First-principles data

A C atom (in C4H12NSi; bonded to 3 H and N; one of 2 alike) of the adsorbed product of the step O-H* + SiMe2(NMe2)2 → O-SiMe2(NMe2)* + HNMe2 on OH-terminated amorphous SiO₂ (4.1 OH nm⁻²) (coverage 0.69 per nm²) was studied in PBEsol ΔSCF on r2SCAN+rVV10 geometries (remark: not checked against measurements; one small patch, and a learned potential made the glass; the surface is metastable, as it has a lower form; the product may have lower forms), where its C 1s core-level shift with respect to C bound to 3 H and N in gaseous bis(dimethylamino)dimethylsilane equals 0.19 eV.